{"formula": "hydroxylated monoclinic HfO₂(1̄11) surface (2.3 terminal OH/nm², 2.3 bridging OH/nm²)", "case": "surface Hf atom (bonded to 6 O, and to S of the adsorbate; 2.0 Å below the adsorbate-free surface's top heavy atom; one of 2 alike) beside the adsorbed product of the step OH* + EtSH → SEt* + H2O, coverage = 0.76/nm2", "xc": "PBEsol ΔSCF on r2SCAN+rVV10 geometries", "remark": "its lab check passed, but had no case like this; the product may have lower forms; less sure for a transition metal in a compound", "ΔBE(Hf 4f7/2) vs. the substrate peak [eV]": -0.03}